HSE06 on r²SCAN geometries gives a Ga atom (bonded to 4 O; 3.81 Å from the defect) at interstitial H (charge -1; as H on metal; nearest metals Ga at 1.6 Å, Ga at 3.3 Å, Zn at 3.5 Å, Zn at 3.5 Å and Ga at 3.6 Å) in amorphous InGaZnO4 with a low mass density of 4.75 g cm⁻³ (remark: such values missed their lab check; a learned potential made the glass; usually not the lowest form at this charge; includes a lasting rearrangement of the glass) a ⁷¹Ga quadrupole coupling C_Q (eQV_zz/h) of -18.0 MHz.